trigonal VFeSb2 in P-3m1, #164 was studied in r²SCAN, where its atomic volume equals 19.8 Å^3/atom.
Within HSE, triclinic PdSiBr7 in P-1, #2 is found to have a calculated direct gap E_g^dir of 1.47 eV.
CaBe(CO3)2 in I-42d was studied in HSE, where its calculated direct gap E_g^dir equals 7.16 eV, its density equals 2.74 g/cm³ and its formation energy ΔE_cp relative to the most competing phases equals 25 meV atom⁻¹.
Within r²SCAN, tetragonal Sc2RhIr4AlB2 in P4/mbm, #127 is found to have an atomic volume of 13.2 Å^3/atom.